DFT results

With r²SCAN, we obtain for Sr2IrIn (Amm2) a number of electrons in occupied 5d states per Ir atom of 8.6, an E_F-referenced center of mass of the occupied Ir 5d partial DOS of -1.68 eV, a number of electrons in occupied 5s states per In atom of 1.6, an E_F-referenced center of mass of the occupied In 5s partial DOS of -5.72 eV, a number of electrons in occupied 5p states per In atom of 2.7 and an E_F-referenced center of mass of the occupied In 5p partial DOS of -2.02 eV. Calculations on Ga₃La₃RhSi₂ (P6̄2m) with r²SCAN yield a number of electrons in occupied 5d states per La atom of 2.2, an E_F-referenced center of mass of the occupied La 5d partial DOS of -2.56 eV, a number of electrons in occupied 4f states per La atom of 0.2, an E_F-referenced center of mass of the occupied La 4f partial DOS of -1.89 eV, a number of electrons in occupied 4d states per Rh atom of 8.2 and an E_F-referenced center of mass of the occupied Rh 4d partial DOS of -2.64 eV. With r2SCAN+rVV10, we obtain for La4SiSbS2 (P2/m) a number of electrons in occupied 5s states per Sb atom of 1.4, an E_F-referenced center of mass of the occupied Sb 5s partial DOS of -9.01 eV, a number of electrons in occupied 5p states per Sb atom of 3.6, an E_F-referenced center of mass of the occupied Sb 5p partial DOS of -2.16 eV, a number of electrons in occupied 3p states per S atom of 4.6 and an E_F-referenced center of mass of the occupied S 3p partial DOS of -4.18 eV. With r2SCAN+rVV10, we obtain for Cs₄NaPa₃Se₈ (R3̄m) a number of electrons in occupied 5p states per Cs atom of 6.0, a Cs 5p-band center vs. VBM (occupied states) of -10.22 eV, a number of electrons in occupied 6d states per Pa atom of 2.3, a number of electrons in occupied 5f states per Pa atom of 1.8, a Pa 5f-band center vs. VBM (occupied states) of -1.06 eV and a number of electrons in occupied 4p states per Se atom of 4.7.